Calculated properties

Q: What does PBEsol give for ordered Cd$_{0.4}$Hg$_{0.6}$Te (R3m) (-2% biaxial strain in the (0001) plane) (remark: without LO-TO splitting)?
A: The highest phonon wavenumber at q = 0 (without LO–TO splitting) is 156 cm⁻¹.

Q: What does r2SCAN+D3(BJ) give for Br$_2$ICl (C2/m) (+1.5% biaxial strain in the (001) plane) (remark: doubtful: it relaxed to a cell whose proportions differ from the given one's by over 8%; without LO-TO splitting)?
A: The highest phonon wavenumber at q = 0 (without LO–TO splitting) is 262 cm⁻¹.

Q: What does PBEsol give for Lu$_2$InGaN$_4$ (Amm2) (remark: without LO-TO splitting)?
A: The highest phonon wavenumber at q = 0 (without LO–TO splitting) is 606 cm⁻¹.

Task: estimate the PET-OMAD-S (machine-learned potential) result for CaZnAgIn (F$\bar{4}$3m) (remark: without LO-TO splitting).
Answer: highest phonon wavenumber at q = 0 (without LO–TO splitting) 210 cm⁻¹

Q: What does CHGNet 0.3.0 (machine-learned potential) give for SrAlO$_3$ (Pm$\bar{3}$m) (+4.5% shear strain between [110] and [001]) (remark: without LO-TO splitting)?
A: The highest phonon wavenumber at q = 0 (without LO–TO splitting) is 558 cm⁻¹.

Task: estimate the HSE06 result for SrMgS$_2$O$_8$ (R$\bar{3}$) (-1.5% biaxial strain in the (0001) plane) (remark: without LO-TO splitting).
Answer: highest phonon wavenumber at q = 0 (without LO–TO splitting) 1207 cm⁻¹

Task: estimate the PET-MAD-S 1.6 (machine-learned potential) result for lithium hexafluoroantimonate (Fm$\bar{3}$m) (remark: without LO-TO splitting).
Answer: highest phonon wavenumber at q = 0 (without LO–TO splitting) 653 cm⁻¹

Q: What does PBEsol give for RbCdP (P6$_3$/mmc) (remark: without LO-TO splitting)?
A: The highest phonon wavenumber at q = 0 (without LO–TO splitting) is 273 cm⁻¹.